Simulation summary

amorphous InGaZnO₄ cooled from the melt at 3 K/ps, O atom (bonded to 1 Ga and 3 Zn at 1.83 to 2.30 Å), defect-free, quenched sample 8 by LAK on r2SCAN geometries (remark: such values missed their lab check; a learned potential made the glass) → quadrupole coupling C_Q of ¹⁷O 2.91 MHz
a-InGaZnO (In:Ga:Zn = 2:1:1), O atom (bonded to 1 Ga and 2 Zn at 1.88 to 1.91 Å), defect-free, quenched sample 5 by LAK on r2SCAN geometries (remark: such values missed their lab check; a learned potential made the glass) → quadrupole coupling C_Q of ¹⁷O 4.48 MHz
a-InGaZnO (In:Ga:Zn = 4:1:1), O atom (bonded to 3 In; 3.53 Å from the defect) at an O vacancy (charge +2; the missing O was bonded to 3 In and 1 Ga; nearest metals Ga at 2.1 Å, In at 2.5 Å, In at 2.5 Å, In at 2.6 Å and Zn at 2.8 Å) by LAK on r2SCAN geometries (remark: such values missed their lab check; a learned potential made the glass) → quadrupole coupling C_Q of ¹⁷O 2.86 MHz
amorphous In-Zn oxide (In:Zn = 1:1), O atom (bonded to 2 In and 1 Zn; 3.34 Å from the defect) at interstitial H (charge +1; as a hydroxyl; nearest metals Zn at 2.5 Å, Zn at 2.5 Å, In at 2.8 Å, In at 2.9 Å and In at 3.1 Å) by r2SCAN (remark: such values missed their lab check; a learned potential made the glass) → quadrupole coupling C_Q of ¹⁷O 4.34 MHz, field-gradient asymmetry η 0.62